Ag3RbTe2 (C2/m) by r²SCAN → net magnetic moment μ 0.00 μB/atom
LiSbO3 (Pnma) by r²SCAN → net magnetic moment μ 0.00 μB/atom
CuBiSe2 (R-3m) by HSE → net magnetic moment μ 0.00 μB/atom
AcTe2 (P4/nmm) by r2SCAN+rVV10 → net magnetic moment μ 0.00 μB/atom
HgLi2GeSe4 (I-42m) by HSE → net magnetic moment μ 0.00 μB/atom
ThSb3 (P4/nmm) by r2SCAN+rVV10 → net magnetic moment μ 0.00 μB/atom
BaO (P63/mmc) by r²SCAN → net magnetic moment μ 0.00 μB/atom
B2 ZnTb by r²SCAN (remark: 4f moments left out) → net magnetic moment μ 0.10 μB/atom; vs measured: saturation moment per atom 4.18 μB (CsCl type)
CuLiO (I4/mmm) by r²SCAN → net magnetic moment μ 0.00 μB/atom
Ti2RbN3 (P-3m1) by GGA-PBEsol → net magnetic moment μ 0.00 μB/atom
Pb3Br2Cl4 (P212121) by r2SCAN+rVV10 → net magnetic moment μ 0.00 μB/atom
LuThB4 (P6/mmm) by GGA-PBEsol → net magnetic moment μ 0.00 μB/atom
ZrZnN2 (P63/mmc) by r²SCAN → net magnetic moment μ 0.00 μB/atom
Ac2BaTe4 (I-42d) by r2SCAN+rVV10 → net magnetic moment μ 0.00 μB/atom
InY3 (Pm-3m) by r²SCAN → net magnetic moment μ 0.44 μB/atom
HfAl2 (Cmmm) by GGA-PBEsol → net magnetic moment μ 0.00 μB/atom
Li2Ti3N7 (R-3m) by r2SCAN+D4 → net magnetic moment μ 0.00 μB/atom
PbS (P4/m) by r²SCAN → net magnetic moment μ 0.00 μB/atom
Mn4Ca2As3P (C2/m) by r2SCAN+rVV10 → net magnetic moment μ 0.00 μB/atom
Li2Ge (Cmcm) by r²SCAN → net magnetic moment μ 0.00 μB/atom
AuScHCl (Cmc21) by r2SCAN+rVV10 → net magnetic moment μ 0.00 μB/atom
hexagonal Laves phase Mg2Ca by GGA-PBE → net magnetic moment μ 0.00 μB/atom
SnSe (P63mc) by HSE06+D3 → net magnetic moment μ 0.00 μB/atom
LiF (Cmc21) by r²SCAN → net magnetic moment μ 0.00 μB/atom
Na2CsHSe2 (I4mm) by GGA-PBE → net magnetic moment μ 0.00 μB/atom
SrTeS3 (P212121) by r²SCAN → net magnetic moment μ 0.00 μB/atom
Mg4Pt5ZnGe5 (I-4) by GGA-PBEsol → net magnetic moment μ 0.00 μB/atom
EuTe2 (P4/nmm) by r2SCAN+rVV10 (remark: the magnetic order is undecided) → net magnetic moment μ 2.15 μB/atom
MgCdS4C4N4 (I-4) by r²SCAN → net magnetic moment μ 0.00 μB/atom
NbLi3O3 (P-6m2) by r²SCAN → net magnetic moment μ 0.00 μB/atom
Rb4OBr2 (I4/mmm) by r²SCAN → net magnetic moment μ 0.00 μB/atom
SnCs2H2F4 (I4/mmm) by r2SCAN+rVV10 → net magnetic moment μ 0.00 μB/atom